Compound  Symmetry  Case  Theory  Remark  Calculated band gap [eV]  experiment
Ag2BaSnS4  I222, no. 23  -  r2SCAN+rVV10  -  0.71  band gap 1.88 eV (orthorhombic, single crystal)
PrZn3As3  P63/mmc  -  DFT-HSE06  4f levels left out  0.39  -
TbMg6  R-3m, no. 166  spin-paired calculation  DFT-PBE  4f levels left out  0.00  -
Cs2AgCuBr6  C2/m, no. 12  -  HSEsol  -  0.92  -
LiBeN  I-4, no. 82  -  DFT-HSE06  -  3.99  -
Mn3FeIr6  Pmma, no. 51  -  DFT-r2SCAN  -  0.00  -
Bi2O3  P4/nmm, no. 129  -  DFT-HSE06  -  1.56  Bi2O3 (α, P21/c): band gap 2.84 eV (powder)
LuOCl  P4/nmm  -  DD-r2SCANH with spin-orbit coupling  -  7.30  -
YTi3Se  P4/nmm, no. 129  -  optB86b-vdW  -  0.00  -
Bi2O2(CN2)  Fmmm  -  DFT-r2SCAN  -  1.22  -
MoSI  C2/m, no. 12  -  DFT-HSE06  -  0.20  -
Tl3Bi2O4Cl3  P4/mmm, no. 123  -  DFT-HSE06  -  2.44  -
ScCoGa5  P4/mmm, no. 123  -  DFT-r2SCAN  -  0.00  -
VMnOsSi  F-43m, no. 216  -  DFT-r2SCAN  -  0.00  -
Li2BaMg2Te4  P2/m, no. 10  -  HSEsol  -  2.72  -
RaYMn2O5  P2221  -  DFT-r2SCAN  -  0.05  -
SrFe2P2  I4/mmm, no. 139  -  DFT-HSE06  -  0.00  band gap 0 eV (a metal, no gap)
FePd5H  Cm, no. 8  -  DFT-r2SCAN  -  0.00  -
Cs2TiI4Cl2  I4/mmm  -  DD-r2SCANH with spin-orbit coupling  -  2.36  -
Cu3PtTe2I3  P-3m1, no. 164  -  DFT-HSE06  -  1.04  -
MgBeTe2  I-42d, no. 122  -  an optimally tuned hybrid with spin-orbit coupling  -  3.17  -
MgNiB  P6222, no. 180  -  DFT-r2SCAN  -  0.00  -
As2S3  Cm, no. 8  -  DFT-HSE06  -  2.14  As2S3 (amorphous): band gap 2.4 eV
MnMoO4  I41/a, no. 88  -  DFT-HSE06  -  3.46  -
KCuSe  P63/mmc, no. 194  -  DFT-HSE06  -  1.30  -
LiScS2  I41/amd, no. 141  -  an optimally tuned hybrid  -  2.72  -
BaSrHgSn  F-43m, no. 216  -  DFT-HSE06  -  0.39  -
HgFe2Se2  I4/mmm  -  DFT-PBEsol  -  0.00  -
RbPO3  Cmcm, no. 63  -  DFT-HSE06  -  6.36  -
Na3Pb5  I-42d, no. 122  spin-paired calculation  DFT-r2SCAN  -  0.00  -
rocksalt LiCl  Fm-3m, no. 225  -  DD-r2SCANH  -  9.84  band gap 9.4 eV (NaCl structure)
BaSrOI2  Ima2, no. 46  -  r2SCAN+rVV10  -  3.41  -